Computed values

tetragonal GaScN2 in P4/mmm; HSE; theoretical minimum vertical band gap 1.516 eV
rhombohedral ZrSi2N4 in R3m; HSE06@PBE; theoretical minimum vertical band gap 3.519 eV